Compound, Case, Method, Remark, Result
Ir(111)/double-layer graphene coincidence interface containing Mn, "substituting on the most compressed Ir site, one solute atom per 0.83 nm², matched at 13:16 surface cells, rotated by 13.9°, graphene strained by -0.5% and -0.5%", r²SCAN+rVV10, "not checked against measurements; an idealized interface, with no sites tried inside the graphene", energy change on moving the solute from a substitutional site in bulk Ir to the segregation site -0.36 eV
Mo at the Ir(111)/TiN(111) coincidence interface with Ti-terminated TiN, "one solute atom per 1.02 nm², matched at 16:13 surface cells, rotated by 13.9°, TiN strained by 0.8% and 0.8%", DFT-PBEsol, "not checked against measurements; an idealized interface, with no sites tried inside the TiN", "segregation energy at the most stable site, relative to a substitutional site in bulk Ir (negative = favorable segregation) 0.16 eV"
copper at the coherent interface between Ir(111) and Ru(0001), "one solute atom per 0.77 nm², matched at 1:1 surface cells, rotated by 0°, Ru strained by 0.5% and 0.5%", DFT-r2SCAN, "not checked against measurements; an idealized interface, with no sites tried inside the Ru", "segregation energy at the most stable site, relative to a substitutional site in bulk Ir (negative = favorable segregation) -0.04 eV"
phosphorus at the coincidence-lattice interface of iridium (111) with the nitrogen-terminated (0001) face of WC-type TaN, "one solute atom per 1.02 nm², matched at 16:13 surface cells, rotated by 13.9°, TaN strained by 2.7% and 2.7%", DFT-r2SCAN, "not checked against measurements; an idealized interface, with no sites tried inside the TaN", "segregation energy at the most stable site, relative to a substitutional site in bulk Ir (negative = favorable segregation) -2.62 eV"
Ru at the Σ9 (221)[1-10] symmetric tilt grain boundary in fcc Ir, one solute atom per 0.89 nm², DFT-PBEsol, the same calculation in r2SCAN missed its lab check, "segregation energy at the most stable site, relative to a substitutional site in bulk Ir (negative = favorable segregation) -0.05 eV"
titanium at the coincidence-lattice interface between Ir(111) and the N-terminated (000-1) face of wurtzite-structure AlN, "one solute atom per 0.77 nm², matched at 4:3 surface cells, rotated by 30°, AlN strained by 1% and 1%", RPBE, "not checked against measurements; an idealized interface, with no sites tried inside the AlN", "segregation energy at the most stable site, relative to a substitutional site in bulk Ir (negative = favorable segregation) -0.28 eV"